First-principles data

Crystal	Space group	System	Method	Result
Nb2TiSnS8	P-1	+3% uniaxial strain along [001], other dimensions held	HSE06+D3(BJ)	DOS within ~0.4 eV of EF 0.326 states/eV per atom; total energy per atom referenced to zero strain 6.540 meV per atom; axial stress under uniaxial loading (tensile positive) 3.614 GPa
orthorhombic BiGa2SbO8	Immm	-	HSE	atomic volume 11.2 Å^3/atom